DFT results

crystal & system & functional & remark & result \\
\hline
am-InGaZnO$_{4}$ & O atom (bonded to 2 In, 1 Ga and 1 Zn; 3.26 Å from the defect) at an O vacancy (charge +2; the missing O was bonded to 2 In and 1 Zn; nearest metals In at 1.9 Å, In at 2.3 Å, Zn at 2.4 Å, Ga at 3.4 Å and Ga at 3.5 Å) & LAK on r2SCAN geometries & such values missed their lab check; a learned potential made the glass; includes a lasting rearrangement of the glass & ¹⁷O QCC (C_Q) 3.49 MHz \\
amorphous oxide with a metal composition of In:Ga:Zn = 3:1:2 & O atom (bonded to 1 In, 1 Ga and 1 Zn; 3.02 Å from the defect) at interstitial H (charge -1; as H on metal; nearest metals Zn at 1.6 Å, Zn at 1.7 Å, Ga at 3.1 Å, In at 3.3 Å and In at 3.3 Å) & DFT (r2SCAN) & such values missed their lab check; a learned potential made the glass; usually not the lowest form at this charge & ¹⁷O QCC (C_Q) -3.14 MHz; EFG asymmetry parameter η 0.89 \\
amorphous In-Ga-Zn oxide (In:Ga:Zn = 4:2:3) & O atom (bonded to 3 In and 1 Ga; 2.77 Å from the defect) at interstitial H (charge -1; as H on metal; nearest metals Zn at 1.6 Å, In at 2.1 Å, In at 2.9 Å, In at 3.0 Å and In at 3.1 Å) & HSE06 on r2SCAN geometries & such values missed their lab check; a learned potential made the glass; usually not the lowest form at this charge & ¹⁷O QCC (C_Q) 2.03 MHz \\
amorphous ternary oxide containing indium and zinc in a mole ratio of 1 to 3 & O atom (bonded to 4 Zn; 3.02 Å from the defect) at an O vacancy holding one H (charge -1; as H on metal; the missing O was bonded to 4 Zn; nearest metals Zn at 1.3 Å, Zn at 1.7 Å, Zn at 1.7 Å, Zn at 2.8 Å and In at 3.3 Å) & LAK on r2SCAN geometries & such values missed their lab check; a learned potential made the glass; it may ionize in a larger cell; metals trap two of the electrons, and in HSE06 such forms are almost never as stable as charge +1; includes a lasting rearrangement of the glass & ¹⁷O QCC (C_Q) 2.54 MHz \\
am-Ga$_{2}$O$_{3}$ & O atom (bonded to 3 Ga; 3.88 Å from the defect) at interstitial H (charge -1; as H on metal; nearest metals Ga at 1.6 Å, Ga at 2.5 Å, Ga at 2.6 Å, Ga at 2.8 Å and Ga at 3.7 Å) & LAK on r2SCAN geometries & such values missed their lab check; a learned potential made the glass; usually not the lowest form at this charge; includes a lasting rearrangement of the glass & ¹⁷O QCC (C_Q) 5.85 MHz \\
am-In$_{2}$O$_{3}$ & O atom (bonded to 3 In at 2.02 to 2.09 Å), melt-quench model no. 3, without defects & DFT (r2SCAN) & such values missed their lab check; a learned potential made the glass & ¹⁷O QCC (C_Q) 5.14 MHz; EFG asymmetry parameter η 0.32 \\
amorphous oxide with a metal composition of In:Ga:Zn = 2:1:2 & O atom (bonded to 2 In, 1 Ga and 1 Zn; 2.58 Å from the defect) at an O vacancy holding two H (charge +2; as one H on metal and a hydroxyl; the missing O was bonded to 1 In, 1 Ga and 2 Zn; nearest metals Zn at 1.8 Å, Zn at 2.0 Å, Ga at 2.2 Å, In at 2.9 Å and Zn at 3.3 Å) & HSE06 on r2SCAN geometries & such values missed their lab check; a learned potential made the glass & ¹⁷O QCC (C_Q) 2.42 MHz \\
amorphous oxide with a metal composition of In:Ga:Zn = 3:1:1 & O atom (bonded to 2 In and 1 Ga at 1.88 to 2.22 Å), melt-quench model no. 4, without defects & DFT (r2SCAN) & such values missed their lab check; a learned potential made the glass & ¹⁷O QCC (C_Q) 3.08 MHz; EFG asymmetry parameter η 0.27 \\
amorphous ternary oxide containing indium and zinc in a mole ratio of 1 to 1 & O atom (bonded to 1 In and 2 Zn; 2.94 Å from the defect) at interstitial H (charge +1; as a hydroxyl; nearest metals In at 2.6 Å, Zn at 2.6 Å, In at 2.7 Å, In at 2.9 Å and In at 3.0 Å) & LAK on r2SCAN geometries & such values missed their lab check; a learned potential made the glass; includes a lasting rearrangement of the glass & ¹⁷O QCC (C_Q) 4.30 MHz \\
amorphous ternary oxide containing indium and zinc in a mole ratio of 5 to 1 & O atom (bonded to 3 In and 1 Zn at 1.97 to 2.39 Å), melt-quench model no. 1, without defects & DFT (r2SCAN) & such values missed their lab check; a learned potential made the glass & ¹⁷O QCC (C_Q) -2.62 MHz; EFG asymmetry parameter η 0.75 \\
amorphous In-Ga-Zn oxide (In:Ga:Zn = 3:2:1) & O atom (bonded to 1 In, 1 Ga and 1 Zn; 3.77 Å from the defect) at an O vacancy holding one H (charge +1; as H on metal; the missing O was bonded to 2 In and 1 Zn; nearest metals In at 1.9 Å, Zn at 2.3 Å, In at 2.6 Å, Ga at 2.9 Å and Ga at 3.3 Å) & LAK on r2SCAN geometries & such values missed their lab check; a learned potential made the glass; includes a lasting rearrangement of the glass & ¹⁷O QCC (C_Q) -3.32 MHz \\
amorphous ternary oxide containing indium and zinc in a mole ratio of 1 to 2 & O atom (bonded to 3 In and 1 Zn at 2.06 to 2.22 Å), melt-quench model no. 1, without defects & DFT (r2SCAN) & such values missed their lab check; a learned potential made the glass & ¹⁷O QCC (C_Q) 2.49 MHz; EFG asymmetry parameter η 0.46 \\